Compound & Symmetry & Case & Method & Remark & Result \\
\hline
rearranged form of fluorinated monoclinic HfO2(-111), with F, after replacing 1.5 O per nm² by 2 F each & - & reaction O(surface) + F2(g) → 2 F(surface) + 1/2 O2(g), 1.31 nm² cell & HSE06//r²SCAN+rVV10 & not checked against measurements; a rebuilt layer, which a real surface needn't reach & average ΔE of reaction over the coverage range from zero to the present coverage -4.46 eV \\
TaN & P-62m & O migration by the interstitial mechanism, on the way O takes a site of N and pushes that atom out, in the fastest direction, along [001], under 1 bar each of H2O and H2, as if the solution stayed dilute and no compound formed & r²SCAN + harmonic transition-state theory & not checked against measurements; a lower path may have been missed & log₁₀ of the permeability Φ (atoms m⁻¹ s⁻¹) at 100 °C -45.9; log₁₀ of the permeability Φ (atoms m⁻¹ s⁻¹) at 400 °C -16.1; log₁₀ of the permeability Φ (atoms m⁻¹ s⁻¹) at 800 °C -2.2 \\
TiN(501) surface & Fm-3m, no. 225 & non-reconstructed, misoriented from the (100) plane & DFT-PBEsol & not checked against measurements & surface energy 1.85 J/m2 \\
a-InGaZnO4 (cooling rate 3 K/ps) & - & H atom (of a hydroxyl; nearest O at 0.980 and 1.81 Å; its O has In at 2.12 Å (which has 6 O), In at 2.14 Å (6 O)) at interstitial H (charge +1; as a hydroxyl; nearest metals Ga at 2.5 Å, Ga at 2.5 Å, In at 2.7 Å, In at 2.7 Å and In at 3.0 Å) & HSE06 on r²SCAN geometries & such values missed their lab check, which had only other elements; a learned potential made the glass & ²H quadrupole coupling constant C_Q 0.244 MHz; EFG tensor asymmetry 0.05 \\